{"formula": "Ni2B", "sg": "Pnma, No. 62", "case": "(001) facet, 12.5 Å thick film", "xc": "MS1", "remark": "doubtful: it includes the strain energy of another functional's geometry", "γ_surf [J m-2]": 2.43}
{"formula": "half-Heusler ZrPdGe", "case": "(110) facet, 4.3 Å thick film", "xc": "DFT (PBEsol)", "γ_surf [J m-2]": 1.84}